First-principles data

HSE06 at r2SCAN's lattice run on cubic gallium(III) arsenide, nearest-neighbor Cu_{Ga}–H_{i} pair, defect charge -1, point group C3v finished: bond length H-As (at the defect, 64-site cell, one k-point) = 1.524 Å